Simulation summary

intermetallic TaPdCu4 (No. 216); PBEsol; formation energy -0.1 eV/atom
ordered Rb0.5Cs0.5ZnAs (No. 164); optB88-vdW (remark: doubtful: it includes the strain energy of another functional's geometry); formation energy -0.5 eV/atom
AuAg2Sn (P3m1); PBEsol; formation energy 0.1 eV/atom
CsC2O2 (C2/m); r2SCAN; formation energy -1.2 eV/atom
AlClBr2 (No. 1); r2SCAN+D4 (remark: doubtful: it includes the strain energy of another functional's geometry); formation energy -1.6 eV/atom
intermetallic Zr4RhIn (No. 123); r2SCAN+D3(BJ); formation energy -0.5 eV/atom
intermetallic VWIrPt (No. 47); HSE06; formation energy -0.5 eV/atom
CsGeSbBr6 (No. 149); LDA; formation energy -1.2 eV/atom
Sr2LaNbO6 (C2/m); SevenNet-0 (machine-learned potential); formation energy -3.0 eV/atom
Cs2SI4 (No. 139); PET-MAD-S 1.6 (machine-learned potential); formation energy -1.1 eV/atom
intermetallic CrMn2Ni (No. 123); optPBE-vdW (remark: doubtful); formation energy 0.0 eV/atom
intermetallic TaPtGa (No. 216); LDA; formation energy -0.6 eV/atom
ZrTe2S (No. 11); LDA (remark: doubtful: it includes the strain energy of another functional's geometry); formation energy -0.9 eV/atom
intermetallic TaNi6In (No. 187); PBEsol; formation energy -0.2 eV/atom
lithium scandium nickel silicide (LiScNiSi) (No. 216); mBEEF; formation energy -0.6 eV/atom
sodium actinium lanthanum selenide (Na2AcLaSe4) (No. 10); SevenNet-0 (machine-learned potential); formation energy -1.8 eV/atom
SrH4O2BrCl (Cm); HSE06; formation energy -1.6 eV/atom
HgBiOSe (No. 5); r2SCAN; formation energy -0.7 eV/atom
zirconium aluminum carbide (Zr6AlC) (No. 148); HSE06; formation energy -0.3 eV/atom
NaSr2O6I (Fm-3m); PBEsol; formation energy -1.9 eV/atom
intermetallic Nb5Mo (No. 65); SevenNet-0 (machine-learned potential); formation energy -0.1 eV/atom
ordered MgBe2S1.5Se1.5 (No. 156); PBEsol+D3(BJ) (remark: doubtful: it includes the strain energy of another functional's geometry); formation energy -1.0 eV/atom
sodium gallium silicide (NaGaSi) (No. 129); PBEsol; formation energy 0.0 eV/atom
intermetallic ScY3Ag2 (No. 123); MACE-MPA-0 (machine-learned potential); formation energy -0.2 eV/atom